Computed values

Cu (Fm-3m, cubic), brittle cleavage along a (111) sheet of Ru solutes occupying Cu lattice sites, Ru areal density 9.04 nm⁻², i.e. 1 per 2 in-plane primitive cells, uncharged cell, interlayer spacing 2.06 Å at the cut / PBEsol on rescaled r²SCAN geometries (remark: the same calculation in r2SCAN missed its lab check) / segregation energy per Ru atom from the bulk to the relaxed fracture surface (negative for an embrittler): 0.26 eV / relaxed (W_sep − W_sep,pure)/W_sep,pure: 11.6 %